- hexagonal CaLaPt₄Sn₂ [P6̄m2], In-on-Sn substitution, 1/8 substitution: r2SCAN+SOC ΔE_sub 0.0 eV
- rhombohedral CoNiSn₄ [R3̄m]: LDA DOS within ~0.2 eV of EF 0.423 states/eV per atom
- Sr5MgIn4 [P4/mmm], (110) surface, 11.4 Å film: r2SCAN surface energy per unit area 0.6 J m⁻²
- orthorhombic InGa₂As₃(1 1 0) surface [C222₁], 11.0 Å thick: HISS calculated Eg (direct) 1.777 eV
- tetragonal Mg₂Y₃Sc [P4/mmm]: MACE-MPA-0 (machine-learned potential) min. optical phonon freq. at Γ (imag. as negative) 69.09 cm⁻¹
- Y₂Ni₂Sn, slab model of the (100) surface, ~7 Å thick, indexed on the ordered crystal's axes, outermost Ni replaced by Ir: PBEsol average nearest-neighbor distance ⟨dNN⟩ 2.675 angstrom, out-of-plane distance between the outermost atoms 6.124 angstrom, separation between a replacement atom and the closest atom in the rest of the thin film 2.574 angstrom
- monoclinic Hf₄TaNb₃N₈ [Pm], neutral missing Hf atom (site 2 of 4), 32-site supercell, all Δμ = 0 relative to the elemental phases: PBEsol formation energy E_f 3.8 eV
- MgCd2ZnSe4 [P3m1], P substituting for Se (next to 3 Mg and 1 Zn), 1 in 16: r2SCAN+D3(BJ) (remark: doubtful: the moment doesn't fit the electron count, so bands are partly filled on this k-mesh) calculated largest energy gap near the Fermi level 1.382 eV, calculated HOMO-LUMO gap 0.000 eV
- tetragonal YPd₉In₂ [P4/mmm], neutral missing In atom, supercell of 24 atoms: r2SCAN DOS within ~0.4 eV of EF 0.783 states/eV per atom
- PtGaGe [F-43m], Cu substituting for Pt, 1 in 8: PET-OMat-S (machine-learned potential) ΔE_sub 1.5 eV
- tetragonal YCu₂Si₂(1 0 0) surface [I4/mmm], 5.9 Å thick: PBEsol E_vac − EF 4.3 eV
- In₂S₃, Cl-on-S substitution (site 3 of 3) in a sheet, 1/12 substitution: r2SCAN+D4 (remark: doubtful) E_vac − EF 4.3 eV